DFT results

compound	system	functional	result
gaseous B(SiCl3)Cl2	name: dichloro(trichlorosilyl)borane	ωB97X-D3(BJ)	Hirshfeld charge on the B atom 0.06 e; Hirshfeld charge on the trichlorosilyl ligand -0.01 e; Hirshfeld charge on each lone Cl on the central B -0.03 e
gaseous BH2(OiPr)⁺	doublet, cation of: isopropoxyborane	ωB97X-D3(BJ)	Hirshfeld charge on the B atom 0.35 e; Hirshfeld charge on each lone H on the central B 0.08 e; Hirshfeld charge on the isopropoxo ligand 0.50 e; Hirshfeld spin population on the B atom 0.11; Hirshfeld spin population on each lone H on the central B 0.15; Hirshfeld spin population on the isopropoxo ligand 0.57